When AgRh₃La₂As₄ in P4̄m2, #115 is calculated with r2SCAN, the ε_2 at 3 eV excluding the intraband (Drude) term is 11 and the ε_2 at 5 eV excluding the intraband (Drude) term is 8.1.

When SnZnZr₆ in Pm3̄, #200 is calculated with r2SCAN, the ε_2 at 0.5 eV excluding the intraband (Drude) term is 114, the ε_2 at 0.75 eV excluding the intraband (Drude) term is 77, the ε_2 at 1 eV excluding the intraband (Drude) term is 55, the ε_2 at 1.25 eV excluding the intraband (Drude) term is 47, the ε_2 at 1.5 eV excluding the intraband (Drude) term is 29 and the ε_2 at 2 eV excluding the intraband (Drude) term is 23.

When In₂Pt₇MgP₂ in I4/mmm, #139 is calculated with r2SCAN, the ε_2 at 0.5 eV excluding the intraband (Drude) term is 131, the ε_2 at 0.75 eV excluding the intraband (Drude) term is 62, the ε_2 at 1 eV excluding the intraband (Drude) term is 42, the ε_2 at 1.25 eV excluding the intraband (Drude) term is 28, the ε_2 at 1.5 eV excluding the intraband (Drude) term is 28 and the ε_2 at 2 eV excluding the intraband (Drude) term is 26.

When MoScGe in P4/nmm, #129 is calculated with r2SCAN, the ε_2 at 3 eV excluding the intraband (Drude) term is 18 and the ε_2 at 5 eV excluding the intraband (Drude) term is 7.4.

We ran r2SCAN on Nb₅Ta in Cmmm, #65 and found that its ε_2 at 0.5 eV excluding the intraband (Drude) term is 17, its ε_2 at 0.75 eV excluding the intraband (Drude) term is 7.3, its ε_2 at 1 eV excluding the intraband (Drude) term is 7.7, its ε_2 at 1.25 eV excluding the intraband (Drude) term is 10, its ε_2 at 1.5 eV excluding the intraband (Drude) term is 12 and its ε_2 at 2 eV excluding the intraband (Drude) term is 15.

When Zn₃Cu₃Ir₂ in Pmmm, #47 is calculated with r2SCAN, the ε_2 at 3 eV excluding the intraband (Drude) term is 15 and the ε_2 at 5 eV excluding the intraband (Drude) term is 7.1.

We ran r2SCAN on Bi₂NiMg₄ in I4/mcm, #140 and found that its ε_2 at 0.5 eV excluding the intraband (Drude) term is 114, its ε_2 at 0.75 eV excluding the intraband (Drude) term is 65, its ε_2 at 1 eV excluding the intraband (Drude) term is 41, its ε_2 at 1.25 eV excluding the intraband (Drude) term is 36, its ε_2 at 1.5 eV excluding the intraband (Drude) term is 31 and its ε_2 at 2 eV excluding the intraband (Drude) term is 19.

We ran r2SCAN on PtCoFe₂N in P4/mmm, #123 and found that its ε_2 at 0.5 eV excluding the intraband (Drude) term is 42, its ε_2 at 0.75 eV excluding the intraband (Drude) term is 30, its ε_2 at 1 eV excluding the intraband (Drude) term is 30, its ε_2 at 1.25 eV excluding the intraband (Drude) term is 31, its ε_2 at 1.5 eV excluding the intraband (Drude) term is 26 and its ε_2 at 2 eV excluding the intraband (Drude) term is 22.

We ran r2SCAN on La12YAl3 in P4/mmm and found that its ε_2 at 3 eV excluding the intraband (Drude) term is 8.4 and its ε_2 at 5 eV excluding the intraband (Drude) term is 5.5.

We ran r2SCAN on La2Pd2Cu3 in C2/m and found that its ε_2 at 0.5 eV excluding the intraband (Drude) term is 51, its ε_2 at 0.75 eV excluding the intraband (Drude) term is 47, its ε_2 at 1 eV excluding the intraband (Drude) term is 40, its ε_2 at 1.25 eV excluding the intraband (Drude) term is 28, its ε_2 at 1.5 eV excluding the intraband (Drude) term is 23 and its ε_2 at 2 eV excluding the intraband (Drude) term is 15.

We ran r2SCAN on Mo₃Ta₄ in C2/m, #12 and found that its ε_2 at 0.5 eV excluding the intraband (Drude) term is 60, its ε_2 at 0.75 eV excluding the intraband (Drude) term is 42, its ε_2 at 1 eV excluding the intraband (Drude) term is 32, its ε_2 at 1.25 eV excluding the intraband (Drude) term is 34, its ε_2 at 1.5 eV excluding the intraband (Drude) term is 27 and its ε_2 at 2 eV excluding the intraband (Drude) term is 23.

When AlMg in I4₁/a, #88 is calculated with r2SCAN, the ε_2 at 0.5 eV excluding the intraband (Drude) term is 97, the ε_2 at 0.75 eV excluding the intraband (Drude) term is 62, the ε_2 at 1 eV excluding the intraband (Drude) term is 52, the ε_2 at 1.25 eV excluding the intraband (Drude) term is 55, the ε_2 at 1.5 eV excluding the intraband (Drude) term is 59 and the ε_2 at 2 eV excluding the intraband (Drude) term is 39.

We ran r2SCAN on SnAuPdMg in F4̄3m, #216 and found that its ε_2 at 0.5 eV excluding the intraband (Drude) term is 34, its ε_2 at 0.75 eV excluding the intraband (Drude) term is 46, its ε_2 at 1 eV excluding the intraband (Drude) term is 18, its ε_2 at 1.25 eV excluding the intraband (Drude) term is 8.0, its ε_2 at 1.5 eV excluding the intraband (Drude) term is 13 and its ε_2 at 2 eV excluding the intraband (Drude) term is 25.

When AlCd₃Pt₄ in P4/mmm, #123 is calculated with r2SCAN, the ε_2 at 3 eV excluding the intraband (Drude) term is 10 and the ε_2 at 5 eV excluding the intraband (Drude) term is 6.4.

We ran r2SCAN on Ni₂PrSb₂ in I4/mmm, #139 and found that its ε_2 at 3 eV excluding the intraband (Drude) term is 11 and its ε_2 at 5 eV excluding the intraband (Drude) term is 11.

When Sn₂AgLa in P4/nmm, #129 is calculated with r2SCAN, the ε_2 at 3 eV excluding the intraband (Drude) term is 10 and the ε_2 at 5 eV excluding the intraband (Drude) term is 6.2.

We ran r2SCAN on Al₂MoV₅ in P4̄m2, #115 and found that its ε_2 at 0.5 eV excluding the intraband (Drude) term is 100, its ε_2 at 0.75 eV excluding the intraband (Drude) term is 57, its ε_2 at 1 eV excluding the intraband (Drude) term is 48, its ε_2 at 1.25 eV excluding the intraband (Drude) term is 39, its ε_2 at 1.5 eV excluding the intraband (Drude) term is 38 and its ε_2 at 2 eV excluding the intraband (Drude) term is 30.

When WHf₂B₆ in P6/mmm, #191 is calculated with r2SCAN, the ε_2 at 0.5 eV excluding the intraband (Drude) term is 62, the ε_2 at 0.75 eV excluding the intraband (Drude) term is 38, the ε_2 at 1 eV excluding the intraband (Drude) term is 27, the ε_2 at 1.25 eV excluding the intraband (Drude) term is 25, the ε_2 at 1.5 eV excluding the intraband (Drude) term is 19 and the ε_2 at 2 eV excluding the intraband (Drude) term is 12.

We ran r²SCAN+rVV10 on Bi₂Mg in C2/m, #12 and found that its ε_2 at 3 eV excluding the intraband (Drude) term is 14 and its ε_2 at 5 eV excluding the intraband (Drude) term is 5.2.

When Ga₂Zn₂Mg₂Ca in R3̄m, #166 is calculated with r2SCAN, the ε_2 at 0.5 eV excluding the intraband (Drude) term is 15, the ε_2 at 0.75 eV excluding the intraband (Drude) term is 10, the ε_2 at 1 eV excluding the intraband (Drude) term is 16, the ε_2 at 1.25 eV excluding the intraband (Drude) term is 24, the ε_2 at 1.5 eV excluding the intraband (Drude) term is 33 and the ε_2 at 2 eV excluding the intraband (Drude) term is 26.

When PtCo₄Fe₃ in P4/mmm, #123 is calculated with r2SCAN, the ε_2 at 0.5 eV excluding the intraband (Drude) term is 56, the ε_2 at 0.75 eV excluding the intraband (Drude) term is 45, the ε_2 at 1 eV excluding the intraband (Drude) term is 29, the ε_2 at 1.25 eV excluding the intraband (Drude) term is 29, the ε_2 at 1.5 eV excluding the intraband (Drude) term is 27 and the ε_2 at 2 eV excluding the intraband (Drude) term is 21.

We ran r2SCAN on Ba2ZnGa2 in Immm and found that its ε_2 at 0.5 eV excluding the intraband (Drude) term is 31, its ε_2 at 0.75 eV excluding the intraband (Drude) term is 18, its ε_2 at 1 eV excluding the intraband (Drude) term is 16, its ε_2 at 1.25 eV excluding the intraband (Drude) term is 15, its ε_2 at 1.5 eV excluding the intraband (Drude) term is 14 and its ε_2 at 2 eV excluding the intraband (Drude) term is 14.

When Sr3Al4Ge2 in P-62m is calculated with r2SCAN, the ε_2 at 3 eV excluding the intraband (Drude) term is 17 and the ε_2 at 5 eV excluding the intraband (Drude) term is 3.7.

We ran r2SCAN on GaPd₄Sc₃ in P4/mmm, #123 and found that its ε_2 at 0.5 eV excluding the intraband (Drude) term is 73, its ε_2 at 0.75 eV excluding the intraband (Drude) term is 48, its ε_2 at 1 eV excluding the intraband (Drude) term is 26, its ε_2 at 1.25 eV excluding the intraband (Drude) term is 17, its ε_2 at 1.5 eV excluding the intraband (Drude) term is 10 and its ε_2 at 2 eV excluding the intraband (Drude) term is 5.2.